{"formula": "reaction Rh(MeCp)(chd)* → Rh(chd)* + (MeCp)* on Rh(111) precovered with 5.7 NH per nm²", "case": "1.57 nm² cell, chd: 1,3-cyclohexadiene", "xc": "rev-vdW-DF2", "remark": "this method missed its lab check on clean surfaces' barriers; the barrier may be far too high, as the path may not begin at the reactant's lowest pose; the clean surface's value is doubtful; DFT didn't follow the whole path; it binds differently on the clean surface", "difference in gas-referenced transition-state energy between the covered and clean surfaces (covered − clean) [eV]": 1.67}
{"formula": "bilayer of a-HfO2 on top of a-Al2O3", "case": "O atom (bonded to 3 Al at 1.77 to 1.83 Å; 2.4 Å from the defect's centre; 3.8 Å into the amorphous Al2O3 from the interface) at an O vacancy (charge +2; 3.1 Å into the amorphous Al2O3 from the interface) in a stack", "xc": "PBEsol ΔSCF on HSE06 geometries", "remark": "atoms' shifts narrowly missed their lab check; one small model of the interface; atoms move off their sites; the defect has rebonded away from its first site", "O 1s binding energy shift relative to the average inside the defect-free amorphous Al2O3 [eV]": 1.21, "initial-state O 1s CLS vs. the mean line of the defect-free a-Al2O3 interior [eV]": 0.90, "total minus initial-state O 1s BE shift, both measured from the mean line inside the amorphous Al2O3 with the defect absent [eV]": 0.31}
{"formula": "B-for-Si substitution at the (111) twin boundary of MnP-structure NiSi", "case": "0.88 at/nm² of solute", "xc": "LAK + Landauer transport", "remark": "the same calculation in r2SCAN missed its lab check on pure metals' clean boundaries; may not be converged", "increase in resistance-area product over the clean boundary [fΩ m²]": 0, "areal resistance [fΩ m²]": 1.63, "average electron reflection coefficient [%]": 49.7, "area-normalised Landauer conductance, G/A [×10¹⁵ S/m²]": 0.3056}
{"formula": "TiC", "sg": "Fm-3m, No. 225", "case": "Be_{i} diffusion", "xc": "RPBE on r²SCAN geometries", "remark": "not checked against measurements", "barrier to long-range 3D migration [eV]": 1.94, "solution energy at the highest saddle point, relative to bulk Be [eV]": 4.20}
{"formula": "Ti5Si3(0001), Si/Ti-terminated: CN* → C* + N*", "xc": "harmonic transition-state theory on r²SCAN+rVV10//rev-vdW-DF2", "remark": "the same calculation in rev-vdW-DF2 missed its lab check on barriers; run without spin, with rev-vdW-DF2's change with spin added; the program warned about an electronic state; an adsorbed atom has sunk below the surface", "log10 of the reverse rate constant in s⁻¹ at 300 °C, per site at unit coverages": -47.7}
{"formula": "amorphous indium gallium zinc oxide with an atomic ratio of In:Ga:Zn = 5:1:3", "case": "O atom (neighbours Ga at 1.83 Å (which has 4 O), In at 2.07 Å (6 O), In at 2.17 Å (4 O), In at 2.37 Å (6 O); 3.84 Å from the defect) at an O vacancy holding one H (charge -1; as H on metal; the missing O was bonded to 2 In and 2 Zn; nearest metals Zn at 1.7 Å, Zn at 2.0 Å, In at 2.3 Å, In at 2.4 Å and Ga at 3.5 Å)", "xc": "HSE06 on r²SCAN geometries", "remark": "such values missed their lab check; a learned potential made the glass; it may ionize in a larger cell; metals trap two of the electrons, and in HSE06 such forms are almost never as stable as charge +1; the sign means little, as η is near 1", "¹⁷O QCC (C_Q) [MHz]": 3.22, "η (EFG)": 0.93}
{"formula": "c-BN", "case": "Cr on the B site, charge 0, spin 3/2, about C2v symmetry, nucleus: N with 4 B at 1.53 to 1.57 Å, 3.99 Å from the atom with the most spin, mean of 2 alike", "xc": "HSE06", "nitrogen-14 hyperfine interaction tensor eigenvalue closest to zero [MHz]": 1.69, "principal component of A(¹⁴N) with the second-largest magnitude [MHz]": 1.72, "largest-magnitude principal component of the nitrogen-14 hyperfine interaction [MHz]": 2.46, "core-polarization contribution to the ¹⁴N isotropic hyperfine coupling constant [MHz]": -0.14}
{"formula": "a bilayer of GaSe-type GaInSe2 (Se-Ga-In-Se from the bottom) on ZrSe2 in AbC AccA stacking", "case": "sites lettered from the bottom, anions in capitals, strained to a common lattice", "xc": "rev-vdW-DF2", "remark": "not checked against measurements; sensitive to the choice of valence shells", "van der Waals gap (distance between facing atomic planes) [Å]": 3.095}
{"formula": "gaseous Ti(CH3CH2O)Br3", "xc": "ωB97X-D3(BJ)", "magnitude of the dipole moment [D]": 4.11}
{"formula": "wurtzite AlN", "case": "pair made of Ca on the Al site and Si on the Al site, charge +1, spin 1/2, about C1 symmetry, nucleus: Al with 4 N at 1.86 to 1.90 Å, 1.9 Å from the atom with the most spin, the lower in isotropic coupling's size of 2 such", "xc": "DD-PBE0 on HSE06 geometries", "remark": "the isotropic part lacks core polarization", "²⁷Al Fermi contact coupling A_iso [MHz]": -27.1, "²⁷Al dipolar hyperfine coupling b (A_∥ = a_iso + 2b) [MHz]": 0.81}
{"formula": "Sn-for-W substitution in amorphous Ni55W45", "case": "averaged over sites", "xc": "r2SCAN", "remark": "not checked against measurements; a learned potential made the glass; only 1 site gave a value", "energy of substitution with Sn and W chemical potentials taken from the bulk elements [eV]": 0.53}
{"formula": "zinc-blende GaAs", "sg": "F-43m, No. 216", "case": "Fe interstitial, charge +1, spin 3/2, about C3v symmetry, nucleus: As with 4 Ga at 2.47 to 2.53 Å and 1 Fe at 2.78 Å, 2.78 Å from the atom with the most spin, mean of 3 alike", "xc": "DD-PBE0 on HSE06 geometries", "remark": "the isotropic part lacks core polarization", "A_iso(⁷⁵As) [MHz]": 30.6, "⁷⁵As anisotropic hyperfine constant b (A∥ = a + 2b) [MHz]": 1.97}
{"formula": "layer of (100)-oriented o-Hf0.5Zr0.5O2 with an amorphous SiO2 underlayer", "case": "Zr atom (bonded to 6 O at 2.08 to 2.23 Å and 1 Cl at 2.52 Å; bonded to the added Cl; 1.5 Å into the orthorhombic Hf0.5Zr0.5O2 from the interface) at an O vacancy with added Cl (charge -1; 0.1 Å into the amorphous SiO2 from the interface) in a stack", "xc": "r²SCAN ΔSCF on HSE06 geometries", "remark": "atoms' shifts narrowly missed their lab check; one small model of the interface; the alloy is an ordered stand-in; includes a wider rearrangement of the stack; atoms move off their sites", "ΔBE (Zr 3d, same atom, with defect minus without) [eV]": -0.31}
{"formula": "diffusion of the interstitial H along the coincidence interface of Si-terminated CoSi2(111) with bcc Ta(110)", "case": "matched at 5:8 surface cells, rotated by 24.7°, Ta strained by 0.5% and -1.5%", "xc": "r2SCAN", "remark": "this method missed its lab check; an idealized interface; the defect probably lies lower away from the interface", "migration activation energy E_a,m parallel to [-101] [eV]": 0.29, "migration activation energy E_a,m parallel to [1-21] [eV]": 0.29, "lowest activation energy for migration along the boundary minus that in the bulk [eV]": 0.08, "migration barrier in the easiest direction minus the bulk's, plus the segregation energy [eV]": -0.97}
{"formula": "amorphous Ga-Zn oxide (Ga:Zn = 1:1)", "case": "O atom (neighbours Ga at 1.86 Å (which has 4 O), Ga at 1.89 Å (4 O), Zn at 1.97 Å (4 O)), defect-free, quenched sample 8, 1 eV broadening, energy scale calibrated to ZnO's measured peak", "xc": "LAK with a full core hole on r²SCAN geometries", "remark": "not checked against measurements; a learned potential made the glass", "σ_peak (O K-edge absorption, 1st of 4 peaks) [Mb]": 0.97, "O K-edge absorption cross section at the 2nd of 4 peaks [Mb]": 1.14, "O K-edge XANES intensity at the top of peak 3 of 4 (as a cross section) [Mb]": 0.35, "O K-edge XAS intensity at the top of peak 4 of 4 (as a cross section) [Mb]": 0.35}
{"formula": "pristine (-111) facet of m-HfO2", "case": "one impact of a neutral 25 eV Xe atom, θ = 0°, aim point 0.1 Å from the topmost Hf atom, impact parameters 1.69 Å to O at the top and 0.10 Å to Hf at 0.9 Å below the top, T = 0 K", "xc": "r²SCAN molecular dynamics", "remark": "the total energy wasn't well conserved; one trajectory, not a mean", "highest single-atom oxygen recoil energy in the target [eV]": 3.81, "highest single-atom hafnium recoil energy in the target [eV]": 14.96}
{"formula": "CH3CH2I* → CH3CHI* + H* on Ir(111) with 2.5 Me-amd per nm²", "case": "1.61 nm² cell, Me-amd: N,N'-dimethylacetamidinate", "xc": "harmonic transition-state theory on optB88-vdW//rev-vdW-DF2", "remark": "the same calculation in rev-vdW-DF2 missed its lab check on clean surfaces' barriers; any barrier to entering the layer is left out", "log10 γ (reaction probability per gas-phase collision with the surface, no blocking by the layer, 300 °C)": -6.5}
{"formula": "reaction Ru(acac)2(CO)2* → Ru(acac)(CO)2* + acac* on Al-terminated RuAl(100) precovered with 1.9 acac per nm²", "case": "1.61 nm² cell, acac: acetylacetonate", "xc": "RPBE//rev-vdW-DF2", "remark": "an adsorbed state may be short-lived; the barrier may be far too high, as the path may not begin at the reactant's lowest pose", "activation barrier relative to the adsorbed reactant [eV]": 1.10}
{"formula": "amorphous In-Ga oxide (In:Ga = 1:2)", "case": "O atom (bonded to 3 Ga at 1.85 to 1.90 Å), defect-free, quenched sample 3", "xc": "r2SCAN", "remark": "such values missed their lab check; a learned potential made the glass", "¹⁷O QCC (C_Q) [MHz]": 5.79, "η (EFG)": 0.58}
{"formula": "N-doped Pca2₁ ZrO2 with N substituting on 3.12% of the anion sublattice and compensating O vacancies on 1.56% of O sites", "case": "(111) film strained 0% biaxially, Zr32O61N2 model cell, uniform switching in which each polar layer turns spacer and each spacer turns polar", "xc": "HSE06 on r²SCAN+rVV10 geometries", "remark": "not checked against measurements", "ferroelectric switching barrier [meV per formula unit]": 49.3}
{"formula": "amorphous indium gallium zinc oxide with an atomic ratio of In:Ga:Zn = 2:1:3", "case": "O atom (bonded to 1 In, 1 Ga and 2 Zn; 3.45 Å from the defect) at an O vacancy (charge +2; the missing O was bonded to 2 In and 1 Zn; nearest metals Zn at 2.3 Å, In at 2.3 Å, In at 2.8 Å, In at 3.1 Å and In at 3.2 Å)", "xc": "LAK on r²SCAN geometries", "remark": "such values missed their lab check; a learned potential made the glass", "¹⁷O QCC (C_Q) [MHz]": 1.85}
{"formula": "In–As bond scission in In(OH)2(H2O)-AsH2, a molecular model of InAs, via acidic hydrolysis with H3O⁺ in water", "case": "+1 explicit H2O, [etchant] = 1 M, hydrolytic route", "xc": "ωB97M-V/SMD//B3LYP-D4", "remark": "this method missed its lab check; includes the metal's uptake of water; the metal may hold too few waters; with so few waters the separated reactants lie too high, so the etchant seems too reactive", "free energy of the pre-reaction complex with respect to the isolated reactants at 25 °C [kJ mol⁻¹]": -59.7, "Gibbs energy of TS1 with respect to the separated reactants at 25 °C, step with 3 H transfers [kJ mol⁻¹]": 56.2, "free-energy change at 25 °C from the separated reactants to the intermediate with the bond unbroken and no new group besides water on the metal [kJ mol⁻¹]": -8.8, "Gibbs free energy of the product complex relative to the separated reactants at 25 °C [kJ mol⁻¹]": 3.6}
{"formula": "interstitial Sb in amorphous Ni60Nb40", "case": "initial guess: largest voids, structure relaxed, mean across sites", "xc": "r2SCAN", "remark": "this method missed its lab check; a learned potential made the glass; single hops understate the barrier to diffusion", "lowest barrier for a single hop [eV]": 1.67}
{"formula": "bare bixbyite In2O3(111)", "case": "etch step *InF2 + HF(g) → *InF2-F + H (on 1 O), where F is shared with In and In (HF splitting its H-F bond; once the site has reacted with 2 HF), 1.78 nm² cell", "xc": "r²SCAN+rVV10", "computed E_gap (thin slab, incl. surface states, before reaction) [eV]": 1.42, "computed electronic band gap of the product-adsorbed thin slab, with surface states included [eV]": 1.43}